## aluminum nitride (AlN), Sc substituting for Al neighboring Li substituting for Al, charge +1, spin 3/2, about Cs symmetry, nucleus: Sc with 4 N at 2.03 to 2.08 Å, part of the defect, 3.02 Å from the atom with the most spin
r2SCAN on HSE06 geometries results
net spin on the atom (in its Voronoi cell): 0.002 electrons